DFT results

NaAlGe2P4 (Pc) by r²SCAN -> magnetic moment 0.00 μB per atom
CaMg2As2 (P-3m1) by r²SCAN -> shear modulus 41 GPa, Young's modulus 98 GPa
orthorhombic N2O (No. 62) by rev-vdW-DF2 -> magnetic moment 0.00 μB per atom
orthorhombic IrAlSi (No. 64) by HSE -> calculated least direct gap 0.38 eV
orthorhombic BeF2 (No. 63) by r²SCAN+rVV10 -> density 1.45 g/cm³, energy above competing phases 35 meV/atom, cohesive energy 5.38 eV/atom; vs experiment: BeF2 (amorphous, glass): density 1.99 g/cm³; BeF2 (phase not stated): cohesive energy 5.13 eV per atom (heats of formation)
Be3B7N7Te3 (P1) by r²SCAN -> magnetic moment 0.00 μB per atom
orthorhombic Zn3WN4 (No. 31) by r²SCAN -> density 7.43 g/cm³, energy above competing phases -188 meV/atom, cohesive energy 4.36 eV/atom
triclinic Hf3Nb4C5 (No. 2) by r²SCAN -> shear modulus 128 GPa, Young's modulus 319 GPa
cubic double perovskite Sr2AlTaO6 by MS2 -> formation energy -3.17 eV per atom
trigonal Zr2CBi2 (No. 164) by r²SCAN -> calculated band gap 0.00 eV
6H-SiC (P63mc), start: r²SCAN by G₀W₀@r²SCAN -> least direct gap by G0W0 from r2SCAN 4.46 eV; vs experiment: SiC (3C, F-43m): smallest direct gap 6.0 eV (298 K)
orthorhombic Ho3Ga5 (No. 63) by r²SCANh (remark: 4f levels left out) -> calculated band gap 0.00 eV